Computed values

Measurements on Ti2AlC (P63/mmc) find a resistivity of 22.6 μΩ cm (298 K, electrical conductivity) and a resistivity of 36 μΩ cm (211 MAX phase, 300 K). According to GGA-PBEsol, Ti2AlC MAX phase [#194] has a phonon-limited basal-plane resistivity at 300 K of 8.473 micro-ohm cm, a c-axis ρe-ph at 300 K of 33.36 micro-ohm cm, a total EPC strength λ of 0.153 and an electron mean free path at 300 K of 15.83 nm. According to DFT-LDA, TiSiC2 [P3m1] has a theoretical bandgap of 1.0 eV. At the DFT-LDA level, cubic Ca3PCl3 shows an enthalpy of formation of -2.2 eV atom⁻¹. According to GGA-PBEsol, LiTlGe [#216] has an enthalpy of formation of -0.1 eV atom⁻¹.